DFT results

We ran HSE06 on H interstitial close to the Si(111)/SiO<sub>2</sub> interface (0.8 Å inside a-SiO<sub>2</sub> from interface 2, coordinated by 1 O (q = +1) or 1 Si (q = -1)) (remark: one site in one model; this method missed its lab check; includes rebonding) and found that its mass-weighted displacement ΔQ between the charge states (+1/-1) is 8.1 amu^½ Å.
We ran r²SCAN+rVV10 on the reaction 1/2 F2(g) → F(surface) on initially unpassivated silicon (111), 2×2 adatom model with rest atoms, after adsorbing 19.5 fluorine atoms per nm² (cell area 1.53 nm²) (remark: this method missed its lab check on metals; a rebuilt layer, which a real surface needn't reach) and found that its mean reaction energy (from zero up to this coverage) is -4.41 eV and its mean reaction energy (from 15.6 per nm² up to this coverage) is -4.23 eV.
We ran HSE06 on a pair made of a substitutional silicon impurity at the gallium site and the gallium vacancy (Si<sub>Ga</sub>–V<sub>Ga</sub>) in gallium monophosphide (charge -1, spin 1/2, about C1 symmetry, nucleus: P with 3 Ga at 2.31 to 2.33 Å, 3.63 Å from the atom with the most spin) and found that its net spin on the atom (in its Voronoi cell) is 0.020 electrons, its net s spin on the atom (in its PAW sphere) is 0.002 electrons, its net p spin on the atom (in its PAW sphere) is 0.010 electrons and its net d spin on the atom (in its PAW sphere) is 0.001 electrons.
When polar o-HfO<sub>2</sub> with 12.5% of the cations replaced by Tm and 3.12% of the O sites left vacant as compensation (all stresses relaxed to zero, one SQS model Hf<sub>28</sub>Tm<sub>4</sub>O<sub>62</sub>, homogeneous (not domain-wall) switching with polar and spacer layers swapped) is calculated with r2SCAN (remark: not checked against measurements), the switching barrier is 50.0 meV per formula unit, the energy of the reversed state relative to the start, with the dopants left in place is 37.5 meV per formula unit and the spontaneous polarization (half the charge switched along c) is 42.3 μC/cm².
When H<sub>2</sub> dissociation (H<sub>2</sub>* → 2 H*) on Mo(321) with 1.8 preadsorbed C<sub>6</sub>H<sub>6</sub> per nm² (A = 1.67 nm²) is calculated with harmonic transition-state theory on optB88-vdW//rev-vdW-DF2 (remark: the same calculation in rev-vdW-DF2 missed its lab check on clean surfaces' barriers), the log10 of the backward rate constant in s⁻¹ (300 °C, per site at unit coverages) is 2.4 and the log10 of the reaction probability per collision from the gas (300 °C, if the layer doesn't block it) is -0.2.
We ran DD-PBE0 on HSE06 geometries on C on O's site next to Y on Zr's site in monoclinic ZrO2 (P21/c) (charge 0, spin 1/2, on the O site with 3 Zr at a mean 2.09 Å, about C1 symmetry, nucleus: Zr with 6 O at 2.09 to 2.31 Å and 1 C at 2.25 Å, 2.25 Å from the atom with the most spin) (remark: the isotropic part lacks core polarization) and found that its axial ⁹¹Zr hyperfine coupling b (A∥ = a + 2b) is -1.35 MHz.
When a Ga atom (neighbours O at 1.85, 1.85 and 1.89 Å; nearest metal Ga at 2.82 Å; 1.41 Å from the defect) with the most spin in its sphere at an O vacancy with one H 2.9 Å away (charge 0; as H on metal; the missing O was bonded to 3 Ga; the metals nearest to the vacant site are Ga at 1.4 Å, Ga at 1.8 Å, Ga at 2.6 Å, Ga at 3.4 Å and Ga at 3.5 Å) in amorphous-phase Ga<sub>2</sub>O<sub>3</sub> is calculated with LAK on r²SCAN geometries (remark: a learned potential made the glass; this form is never the stable one in HSE06), the net s spin on the atom (in its PAW sphere) is 0.113 electrons, the net p spin on the atom (in its PAW sphere) is 0.107 electrons and the net d spin on the atom (in its PAW sphere) is 0.007 electrons.
When near-interface S_C–H complex in the SiO<sub>2</sub>/4H-SiC(11-20) system (d = 2.2 Å into 4H-SiC from interface 1) is calculated with HSE06 (remark: one site in one model), the net spin moment (charge state -1) is 0.00 μB.
When a free-standing (010) film of 6 cation layers cut from polar orthorhombic (Pca21) HfO2 (polar axis c, 2×1 cell, bare, doped with 2 Al for Hf and 1 O vacancy per 53 Å² cell, dopants in the middle layers) is calculated with r²SCAN+rVV10 (remark: not checked against measurements; the doped film is only metastable; the k-mesh can miss a band edge), the ionisation energy (face with the higher vacuum level before doping) is 8.16 eV, the ionisation energy (face with the lower vacuum level before doping) is 7.88 eV, the electron affinity (face with the higher vacuum level before doping) is 4.25 eV, the electron affinity (face with the lower vacuum level before doping) is 3.97 eV and the theoretical band gap (counting any surface states) is 3.91 eV.
When GaN (P63mc) with Zr on 6.25% of the Ga sites (2.7×10²¹ cm⁻³) (periodic array of neutral dopants, at the undoped r2SCAN lattice, no spin-orbit coupling) is calculated with HSE06 on r²SCAN geometries (remark: not checked against measurements; dopant states pin the Fermi level, so the carrier count is an estimate), the dopant scattering potential for electrons (rms matrix element times cell volume, between states 0.61 Å⁻¹ apart and 1.21 eV from the band edge) is 38 eV Å³.
When a pair made of a substitutional zirconium impurity at the hafnium site and a substitutional zirconium impurity at the hafnium site (Zr<sub>Hf</sub>–Zr<sub>Hf</sub>) in monoclinic hafnium dioxide (P2<sub>1</sub>/c) (charge -1, spin 1/2, about C1 symmetry, nucleus: Zr with 7 O at 2.09 to 2.30 Å, part of the defect and with the most spin) is calculated with r²SCAN on HSE06 geometries (remark: not checked against measurements), the quadrupole coupling eQVzz/h of ⁹¹Zr is -17.8 MHz.
We ran PBEsol ΔSCF on r²SCAN geometries on a pair made of a substitutional niobium impurity at the molybdenum site and hydrogen in an interstitial position (Nb<sub>Mo</sub>–H<sub>i</sub>) in molybdenite (molybdenum(IV) sulfide) (P6<sub>3</sub>/mmc) (2H polytype, at the measured lattice, charge 0, atom: Nb with 6 S at 2.42 to 2.46 Å, part of the defect) (remark: such values missed their lab check, which had only other elements) and found that its core-level Nb 3d binding-energy shift (relative to Nb on Mo's site at charge -1) is 0.49 eV.
We ran PBEsol on Mg diffusion along the coincidence interface of Rh(111) with Al-terminated α-Al2O3(0001) (matched at 3:1 surface cells, rotated by 30°, Al2O3 strained by -2.2% and -2.2%) (remark: the same calculation in r2SCAN missed its lab check; an idealized interface; the cell's two interfaces act on each other across the thin layer) and found that its activation energy including any defect formation (along [-101]) is 1.92 eV, its activation energy including any defect formation (along [1-21]) is 1.92 eV, its activation energy in the easiest direction minus the bulk's is -2.00 eV and its activation energy in the easiest direction minus the bulk's, plus the segregation energy is -2.50 eV.
When AlHF(ads) → AlH(ads) + F(ads) on Al-terminated NiAl(100) is calculated with optB88-vdW//rev-vdW-DF2 (remark: the same calculation in rev-vdW-DF2 missed its lab check), the activation barrier from the adsorbed reactant is 0.44 eV.
We ran r²SCAN+rVV10 on the reaction La(dmae)2* + F* + Hdmae(g) → La(dmae)3* + HF(g) (dmae = 2-dimethylaminoethoxide) at a top La atom (originally bonded to 9 F) on (0001) LaF<sub>3</sub> surface (cell area 1.33 nm²) (remark: not checked against measurements; a state may be metastable; crowded by its periodic images) and found that its reaction energy of the ligand's uptake is 0.29 eV.
We ran r²SCAN on HSE06 geometries on As on C's site next to Mg on C's site in C (Fd-3m) (charge 0, spin 1/2, about C3v symmetry, nucleus: As with 3 C at 1.83 to 1.84 Å and 1 Mg at 2.19 Å, part of the defect and with the most spin) (remark: the isotropic part lacks core polarization; in a test radical the isotropic part was over 25% off the all-electron value) and found that its isotropic ⁷⁵As hyperfine coupling a is 2386 MHz and its axial ⁷⁵As hyperfine coupling b (A∥ = a + 2b) is 99.1 MHz.